Calculated properties

an Al(100) substrate with a pseudomorphic Pd coating (2-ML overlayer) was studied in r2SCAN+rVV10, where its work function equals 5.13 eV, its shortest distance from the first layer to substrate Al equals 2.53 Å, its magnitude of the top layer's Hirshfeld spin moment per atom equals 0.00 μB and its top layer's d-band centre relative to the Fermi level equals -1.54 eV.

Within optB86b-vdW on r2SCAN geometries, vacancy-assisted Mg migration in RuAl [Pm-3m, no. 221] (Al-site species + V_Al pair, chemical-potential range cut off by elemental precipitation or spontaneous vacancies, stability against other compounds not imposed) (remark: the same calculation in r2SCAN missed its lab check; a structure wasn't relaxed in its final electronic state; an upper bound; the vacancy wasn't relaxed in its final electronic state; diffusion in real samples may be far faster) is found to have an activation energy of diffusion with equilibrium vacancies (Ru-rich) of 5.40 eV and an activation energy of diffusion with equilibrium vacancies (Al-rich) of 6.66 eV.

P adsorbed on Si-terminated CoSi2(111) (2.0 phosphorus atoms per square nanometre, energetically most favourable site) was studied in rev-vdW-DF2, where its height of P above the clean surface's top atoms equals 1.36 Å, its distance from P to the nearest Co equals 2.30 Å, its distance from P to the nearest Si equals 2.43 Å and its Bader charge of P equals -0.65 e.

An H atom (neighbours Zn at 1.65 Å (which has 3 O), Zn at 1.68 Å (3 O); nearest O at 2.71 and 2.74 Å) at an O vacancy holding two H (charge +1; as two H on metals; the missing O was bonded to 4 Zn; nearest metals Zn at 1.8 Å, Zn at 1.9 Å, Zn at 2.3 Å, Zn at 2.4 Å and Zn at 3.1 Å) in amorphous In-Zn-O with In:Zn = 1:5 was studied in LAK on r2SCAN geometries (remark: a learned potential made the glass; the structure isn't a minimum in HSE06; this form is never the stable one in HSE06), where its isotropic ¹H hyperfine coupling equals 2 MHz, its principal ¹H hyperfine value (smallest in size) equals 0.4 MHz, its principal ¹H hyperfine value (middle in size) equals 1.5 MHz and its principal ¹H hyperfine value (largest in size) equals 4.0 MHz.